Calculated properties

1. Ti6Co4CuAg in I4/mmm: r2SCAN average volume per atom 14.2 Å³/atom
2. W4Si3Ge5 in Imm2, #44: HISS+SOC average volume per atom 14.1 Å³/atom
3. CuIn3P2Se2 in P-4m2, #115: PBEsol average volume per atom 24.8 Å³/atom
4. Be2Zn4Se4STe in P1, #1: r2SCAN average volume per atom 21.2 Å³/atom